Compound & Symmetry & Functional & Electronic density of states near the Fermi level (within about 0.2 eV) [states/eV per atom] & Average Fermi velocity [10⁵ m/s] & Degree of spin polarisation around E$_{F}$ [%] & max. atomic spin moment m$_{s}$ [Bohr magnetons] \\
\hline
FePt2Ni & P4/mmm & DFT (LDA) & 1.044 & 2.846 & -55.87 & 3.059 \\